Q: What does HSE06 give for the (101) surface of MgNi2O4 (I41/a) (ending in 2 O over Mg, from the bulk band edges)?
A: The electron affinity is 5.07 eV.

Q: What does HSE06 give for the (100) surface of La2SiO4Se (Pbcm) (ending in Se over La, from the bulk band edges)?
A: The electron affinity is 2.24 eV.

Task: estimate the r²SCAN+rVV10 result for orthorhombic BaYAgSe3(0 1 1) (Cmcm) (outermost layer Ag, subsurface Se, from the bulk band edges).
Answer: electron affinity 3.78 eV

Task: estimate the r²SCAN+U result for C-type ferric metaphosphate(0 1 0) (outermost layer FeO, subsurface O, from the bulk band edges).
Answer: electron affinity 6.40 eV

Q: What does HSE06 give for a (0 1 1)-oriented surface of orthorhombic Na2TmWO4(PO4) (Ibca) (outermost layer Na, subsurface Tm, from the bulk band edges) (remark: 4f levels left out)?
A: The electron affinity is 0.71 eV.

Q: What does HSE06 give for orthorhombic Mg2CdSeS2(1 1 0) (Cmc21) (outermost layer MgS, subsurface CdSe, from the bulk band edges)?
A: The electron affinity is 3.64 eV.

Q: What does HSE06 give for the (100) surface of Zn2Sn2SbP3 (C2) (ending in half a plane of SbP over Sn, from the bulk band edges)?
A: The electron affinity is 4.15 eV.

Task: estimate the HSE06 result for alpha-strontium monoaluminate(1 0 0) (outermost layer O, subsurface 2 O, from the bulk band edges).
Answer: electron affinity 1.42 eV